Computed values

HSE06 on r²SCAN geometries gives an O atom (bonded to 2 In and 1 Ga; to 1 In and 2 Ga without the defect; 2.62 Å from the defect) at interstitial H (charge +1; as a hydroxyl; nearest metals In at 2.5 Å, In at 2.6 Å, In at 2.7 Å, Ga at 2.8 Å and Ga at 2.8 Å) in amorphous InGaO_x (In/Ga = 1/1) (remark: such values missed their lab check; a learned potential made the glass; includes a lasting rearrangement of the glass) a quadrupole coupling C_Q of ¹⁷O of 5.47 MHz.
r²SCAN+rVV10 gives interstitial F in Mg3CdTe4 [P-43m] (an ordered alloy) (remark: a lower state may be missing) a unpaired electrons (charge +1) of 0.0, a unpaired electrons (charge 0) of 1 and a unpaired electrons (charge -1) of 0.0.